Simulation summary

With DFT-r2SCAN, we obtain for GeSi₄C₄Sn (space group #8) a length of lattice vector a of 5.567 Å, a b lattice parameter of 17.91 Å and a length of lattice vector c of 3.104 Å.
Calculations on B at the C position in NaCN₄H₃O (space group #51) (on 1 of 4 sublattice sites) with HSE06+D3 yield a length of lattice vector a of 6.244 Å, a b lattice parameter of 5.827 Å, a length of lattice vector c of 5.627 Å, a ⟨dNN⟩ at the dopant site of 1.180 Å and a per-atom volume change ΔV/V0 of 0.112 %.
Calculations on Ge at the O position in O1-nickel(IV) oxide (space group #164) (on 1 of 18 sublattice sites) with HSE06+D3 yield a length of lattice vector a of 2.794 Å, a length of lattice vector c of 4.370 Å, a ⟨d⟩ from the doped site to its 3 NNs of 1.851 Å and a per-atom volume change ΔV/V0 of -1.623 %.
Calculations on Al₇Ag₃ (space group #12) with DFT-r2SCAN yield a length of lattice vector a of 20.32 Å, a b lattice parameter of 2.910 Å, a length of lattice vector c of 5.606 Å, a ρ of 5.201 g/cc, a mean distance to the closest neighbouring atom of 2.794 Å and a cell angle beta (conventional cell) of 99.17 deg.